First-principles data

| Crystal | Space group | Case | Method | Result |
|---|---|---|---|---|
| In4S4TeSe | Imm2 | +1.5% shear strain between [010] and [001] | r2SCAN+D3(BJ) | average electronic part of the relative permittivity 4.967; zero-frequency electronic refractive index (directional average) 2.229 |
| Y2CN2O2 | P-3m1 | - | TM | theoretical band gap 3.77 eV |